DFT results

4H-SiC, missing Si atom neighboring a N-for-C substitution (VSi–NC), 4H polytype, charge -3, Cs symmetry, atom: the defect's N, with 3 Si as neighbours / PBEsol at r²SCAN's lattice / single-atom (Einstein) wavenumber (stiffest axis, with all other atoms held) 760 cm-1
beta-Si3N4 (space group P63/m), O on N's site next to P on Si's site, charge 0, Cs symmetry, atom: the defect's O, with 2 Si as neighbours / RPBE at r²SCAN's lattice / single-atom (Einstein) wavenumber (stiffest axis, with all other atoms held) 865 cm-1
alpha-quartz SiO2, S-for-O substitution neighboring a C-for-Si substitution (SO–CSi), charge 0, C1 symmetry, atom: the defect's C, with 3 O and 1 S as neighbours / DFT-r2SCAN / single-atom (Einstein) wavenumber (stiffest axis, with all other atoms held) 967 cm-1 / single-atom (Einstein) wavenumber (middle axis, with all other atoms held) 896 cm-1 / single-atom (Einstein) wavenumber (softest axis, with all other atoms held) 824 cm-1
sinoite (Si2N2O), C-for-N substitution neighboring a C-for-N substitution (CN–CN), charge 0, C1 symmetry, atom: the other of the defect's two C, with 3 Si as neighbours / DFT-r2SCAN / single-atom (Einstein) wavenumber (stiffest axis, with all other atoms held) 902 cm-1 / single-atom (Einstein) wavenumber (middle axis, with all other atoms held) 893 cm-1 / single-atom (Einstein) wavenumber (softest axis, with all other atoms held) 433 cm-1
Ga1 N1, interstitial H neighboring an Al-for-Ga substitution (H_i–Al_Ga), charge +1, Cs symmetry, atom: the defect's H, with 1 N and 1 Ga as neighbours / DFT-r2SCAN / single-atom (Einstein) wavenumber (stiffest axis, with all other atoms held) 3449 cm-1 / single-atom (Einstein) wavenumber (middle axis, with all other atoms held) 574 cm-1 / single-atom (Einstein) wavenumber (softest axis, with all other atoms held) 541 cm-1
Si, interstitial Si neighboring a substitutional Bi impurity (Si_i–Bi_Si), charge +1, Cs symmetry, atom: the defect's Si, with 6 Si and 1 Bi as neighbours / PBEsol at r²SCAN's lattice / single-atom (Einstein) wavenumber (stiffest axis, with all other atoms held, 64-site cell, one k-point) 302 cm-1
alpha-Al2O3 (space group R-3c), C on Al's site next to F on O's site, charge +2, C1 symmetry, atom: the defect's C, with 3 O as neighbours / DFT-r2SCAN / single-atom (Einstein) wavenumber (stiffest axis, with all other atoms held) 1242 cm-1 / single-atom (Einstein) wavenumber (middle axis, with all other atoms held) 1220 cm-1 / single-atom (Einstein) wavenumber (softest axis, with all other atoms held) 729 cm-1
m-HfO2, interstitial H neighboring a Sn-for-Hf substitution (H_i–Sn_Hf), charge +1, C1 symmetry, atom: the defect's H, with 1 O and 1 Hf as neighbours / DFT-r2SCAN / single-atom (Einstein) wavenumber (stiffest axis, with all other atoms held) 3417 cm-1 / single-atom (Einstein) wavenumber (middle axis, with all other atoms held) 954 cm-1 / single-atom (Einstein) wavenumber (softest axis, with all other atoms held) 751 cm-1
β-Ga2O3 (space group C2/m), vacancy of O next to interstitial H, charge +1, at a 3-fold site of O, Cs symmetry, atom: the defect's H, with 1 Ga as neighbours / DFT-r2SCAN (remark: the H fills the vacancy) / single-atom (Einstein) wavenumber (stiffest axis, with all other atoms held) 1634 cm-1 / single-atom (Einstein) wavenumber (middle axis, with all other atoms held) 736 cm-1 / single-atom (Einstein) wavenumber (softest axis, with all other atoms held) 715 cm-1
Ga1 In1 O4 Zn1 (space group P2/m), interstitial H neighboring a N-for-O substitution (H_i–N_O), Ga and Zn ordered in rows, charge 0, Cs symmetry, atom: the defect's H, with 1 N as neighbours / DFT-r2SCAN / single-atom (Einstein) wavenumber (stiffest axis, with all other atoms held) 3415 cm-1 / single-atom (Einstein) wavenumber (middle axis, with all other atoms held) 963 cm-1 / single-atom (Einstein) wavenumber (softest axis, with all other atoms held) 914 cm-1